Pt₉Sn₂Bi (P4/mmm), neutral Sn_Pt (site 3 of 4), 24-atom cell by r²SCAN → mean outward relaxation of the nearest neighbours around the defect -0.003 Å, maximum host-atom displacement Δr_max 0.165 Å
WPtAu (P4/nmm), (110) surface, 9.8 Å film by HSE → work function 4.8 eV
Y₃Co₂Zn(110) slab (P4/mmm), 9.4 Å film by GGA-PBEsol → magnetic moment per atom 0.0 Bohr magnetons per atom
La₅Pt₂Sn (Fmmm), neutral La_Pt (site 1 of 2), 32-atom cell, from the pure elements by mBEEF (remark: doubtful: it includes the strain energy of another functional's geometry) → E_form 3.5 eV
WRh₂Co (Ama2), neutral V_W, 32-atom cell by HSE → average DOS within approximately ±0.4 eV of the Fermi level 0.349 states/eV per atom, near-EF spin polarization -10.14 %, net μ_spin per cell 13.4 μ_B, maximum site-projected spin moment 2.139 μ_B
NiCu₄Al₂(010) slab (Cm), 8.9 Å film by HSE → work function 4.5 eV
Ba2AuCu3As4 (P-4m2), neutral Au-on-Cu antisite (4-fold site), 40-atom cell, from the pure elements by HSE (remark: doubtful: it includes the strain energy of another functional's geometry) → E_form 0.2 eV
Sc₅RhPd₄(101) slab (P4/mmm), 12.8 Å film by r²SCAN → work function 3.5 eV